Simulation summary

1. S vacancy with added H near the interface of amorphous SiO2 on monolayer MoS2, z = 1.5 Å into the MoS2 monolayer, with z = 0 at interface 1: HISS (remark: one site in one model; one charge is only metastable; the same calculation in HSE06 missed its lab check) trap level E_t(-1/-2) measured from E_V of the MoS2 monolayer 2.66 eV